Computed values

the gas-phase addition of HI to VOCl₃ to form V(OH)Cl₃I was studied in CCSD(T)//ωB97X-D3(BJ) (remark: not checked against measurements; its basis overbinds saddles with such heavy atoms, so the barrier is probably too low), where its enthalpy of activation at 298 K (singlet pathway, from separated reactants) equals 110.0 kJ mol⁻¹.
the reaction Pt(MeCp)(CH3)3(g) + 26 H2O2(g) → Pt(s) + 9 CO2(g) + 34 H2O(g) was studied in ωB97M-V with measured sublimation enthalpies (remark: this method missed its lab check), where its ΔH_rxn(298 K) equals -86.43 eV.
an unsupported (101) nanosheet comprising 6 cationic layers of t-ZrO₂ (P42/nmc) (indexed to 3.6 Å × 3.6 Å × 5.2 Å, uncovered surfaces, 1 Sn for Zr per 45 Å² of cell area, dopants in the outermost cation layer) was studied in r2SCAN+rVV10 (remark: not checked against measurements), where its avg. effective CN of Sn equals 4.5, its average length of the bonds formed by tin equals 2.050 Å, its average Bader effective charge of Sn equals 2.45 e and its avg. bond-vector change (far from dopants) equals 0.02 Å.
A Si atom (bonded to 4 Br, and to O of the surface) of intact adsorbed SiBr4 on Ru(0001)-p(2×2)-O (θ = 1/4, hcp sites) (at a coverage of 0.99/nm²) was studied in PBEsol ΔSCF on r2SCAN+rVV10 geometries (remark: its lab check passed, but had no case like this; at best metastable, as a reacted form is lower), where its Si 2p3/2 binding energy (referenced to the Fermi level, calibrated to one measured line) equals 102.01 eV.
Hf(NMe2)4 adsorbed on bare tetragonal W2N(001), of the β-Mo2N type (not dissociated, surface concentration 0.68E14 cm-2) was studied in r2SCAN+rVV10 (remark: the surface is metastable, as it has a lower form), where its d_min(Hf_ads-W_surf) equals 3.61 Å, its d_min(N_ads-W_surf) equals 2.20 Å, its largest Hf-N bond length change, adsorbed minus free molecule equals 0.197 Å, its largest C-N bond length change, adsorbed minus free molecule equals 0.025 Å and its largest C-H bond length change, adsorbed minus free molecule equals 0.022 Å.
Within r2SCAN+rVV10, an isolated Ge atom on 2×1-reconstructed Si(100) with each dimer atom capped by one Cl (remark: not checked against measurements; a lower site may have been missed; probably depends on the cell's size; one such structure, met by chance) is found to have an E_ad from the free atom, after surface incorporation or rearrangement of -2.361 eV.
Within BEEF-vdW on rescaled rev-vdW-DF2 geometries, Sc in place of one Rh atom 1.2 Å below the Rh(110) surface (remark: the same calculation in rev-vdW-DF2 missed its lab check on pure metals; reference state: run without spin, though it may be magnetic) is found to have a solute segregation energy (zero at the corresponding site 5.2 Å deep, negative where this site is more stable) of -0.29 eV.
Si–Ge bond cleavage in Si(SiH₃)₂(OH)-GeH₃ (a cluster model of SiGe) by F⁻ in aqueous solution (explicit solvation by 3 further H2O, 1 mol dm⁻³ etchant, by an associative mechanism) was studied in ωB97M-V/SMD//B3LYP-D4 (remark: this method missed its lab check; the change with temperature is unreliable; a lower path may exist; ωB97M-V's barriers for Ge and SiGe are far above those from measured etch rates), where its ΔG‡ at 80 °C (maximum rise in G from the reactants or any prior minimum) equals 57.3 kJ mol⁻¹ and its log10 of the per-bond transition state theory rate in s⁻¹ at 80 °C in 1 M etchant equals 4.4.